Computed values

| crystal | symmetry | system | method | result |
|---|---|---|---|---|
| ordered Zr0.5Ti0.5NiSi | P-4m2, tetragonal | fixed ZrTiPt2Si2 cell | r²SCAN | second-order elastic constant C13 34.51 GPa; second-order elastic constant C33 149.1 GPa; second-order elastic constant C44 63.49 GPa; νH 0.170; polycrystalline longitudinal sound velocity 5.674 km/s; polycrystalline shear wave velocity 3.578 km/s |
| Hf3Ge2 | P4/mbm | - | optB88-vdW | electronic density of states near the Fermi level (within about 0.2 eV) 0.735 states/eV per atom |